monoclinic Al7 Co3 Ni2 Pt2 (#10) (+1.5% shear deformation between [010] and [100]) was studied in SevenNet-l3i5 (machine-learned potential), where its energy relative to the unstrained cell equals 0.682 meV/atom and its shear stress equals 1.151 GPa.

Within PET-OMat-S (machine-learned potential), trigonal Au3 Co1 In4 (#164) is found to have an elastic constant C44 of 25.45 GPa, a Poisson's ratio (Hill average) of 0.396, a longitudinal speed of sound in a polycrystal of 3.100 km/s, a transverse speed of sound in a polycrystal of 1.286 km/s and an elastic Debye temperature of 154.9 K.